Computed values

compound; space group; case; method; remark; result; experiment
ordered Sc₀.₅In₀.₅N; No. 166; Ti_In, biaxial ε∥ = +1.6% in (0001) ({111} in cubic indices), 1/7 substitution; PBEsol; doubtful; "total magnetic moment per cell 0.380 μB; maximum spin magnetic moment on a single atom 0.169 μB"; -
NbWS₃Se; No. 156; Se_W×, supercell size: 24 atoms; LDA; -; DOS within ~0.4 eV of EF 0.506 states/eV per atom; -
galena (PbS); -; In_Pb, with 6.25% indium; PBE; -; "a-axis lattice constant 5.996 Å; doped-site bond distance d_avg, averaged over the 6 nearest neighbours 2.935 Å; relative change in volume per atom -0.579 %"; -
ordered InSe₀.₇₅S₀.₂₅; No. 8; 2D sheet, 2 ML; HSE06@PBE; -; computed bandgap 1.81 eV; -
Ge₃Sn₃P₅N₃; No. 174; -; PET-MAD-S 1.6 (machine-learned potential); -; formation enthalpy 0.36 eV per atom; -
Mg₆CuSb; No. 38; In_Mg (next to 10 Mg and 2 Sb), with 2.08% indium; r2SCAN; -; "a-axis lattice constant 4.980 Å; b lattice parameter 6.150 Å; lattice constant c 11.08 Å; doped-site bond distance d_avg, averaged over the 12 nearest neighbours 3.123 Å; relative change in volume per atom -0.310 %"; -
ThCd₃(0001) surface; No. 194; 9.8-Å-thick slab; r2SCAN; -; surface energy σ 0.99 J/m²; -
ordered La₆Al₀.₅Ga₀.₅As; No. 139; -; r2SCAN; doubtful: it includes the strain energy of another functional's geometry; formation enthalpy -0.46 eV per atom; -
MoP2; Cmc21; (010) surface, 5.6 Å film; PBEsol; -; surface energy σ 1.57 J/m²; -
rock-salt RbH; Fm-3m; neutral H vacancy, 32-atom cell; PBEsol; -; "total magnetic moment per cell 1 μB; maximum spin magnetic moment on a single atom 0.014 μB"; -
hexagonal Na₃Sb(0001) surface; No. 194; 4.8-Å-thick slab; r2SCAN; -; ionization potential 2.80 eV; Na3Sb (P63/mmc): ionisation energy = 3.1 eV (film, photoelectric threshold energy, photoemission threshold)
Sc₃Ta₃Cd₂; No. 115; Zr_Ta (next to 4 Cd, 4 Sc and 4 Ta), substitution level 1/12; PBE; -; ΔE_sub -0.25 eV; -
ordered Ba₀.₅Sr₀.₅Zr₀.₅Ti₀.₅O₃; No. 216; -; HSE06; doubtful: it includes the strain energy of another functional's geometry; mixing enthalpy with respect to I4mm BaSrTi₂O₆ and I4mm BaSrZr₂O₆ -0.360 meV atom⁻¹; -
rutile HfO₂; No. 136; -; HSE06@PBE; -; computed bandgap 5.74 eV; HfO2 (phase not stated): band gap = 5.8 eV (approximate value)
ordered Ga₁.₅Al₀.₅O₃; No. 146; Zn_Ga (site 1 of 3), substitution level 1/12; r²SCAN+rVV10; -; "total magnetic moment per cell 1 μB; maximum spin magnetic moment on a single atom 0.126 μB"; -
Al₃BP₄; No. 215; -; GLLB-SC; -; computed bandgap 1.77 eV; -